According to HSE06+D3, a nanosheet of monoclinic SbSe$_2$ (space group C2/m, No. 12) (4-layer stack) has an ionization energy of 5.1 eV.
According to GAM, a (010)-oriented surface of orthorhombic NaLiTe (space group Pnma, No. 62) (9.1 Å thin film) has an ionization energy of 4.4 eV.
At the vdW-DF3-opt2 level, a nanosheet of orthorhombic WMoS$_2$Se$_2$ (space group Pmc2$_1$, No. 26) (thickness 1 layer) shows an ionization energy of 5.8 eV.
At the DFT (LDA) level, a (100)-oriented surface of tetragonal Ba$_2$Sr$_2$P$_2$O (space group I4/mmm, No. 139) (4.8 Å thin film) shows an ionization energy of 2.6 eV.
According to HSEsol, a (11-20)-oriented surface of hexagonal YTlSeTe (space group P-6m2, No. 187) (4.2 Å thin film) has an ionization energy of 5.9 eV.
At the DFT (LDA) level, a nanosheet of CdCl2-type cadmium bromide (thickness 1 layer) shows an ionization energy of 7.4 eV.
At the hybrid DFT (HSE06) level, a (100)-oriented surface of tetragonal Cd$_2$ZnSeTe$_2$ (space group I-4m2, No. 119) (11.0 Å thin film) shows an ionization energy of 5.8 eV.
At the r2SCAN+rVV10 level, the (0001) surface of InCrO3 (space group R-3) (9.4 Å film) shows an ionization energy of 4.6 eV.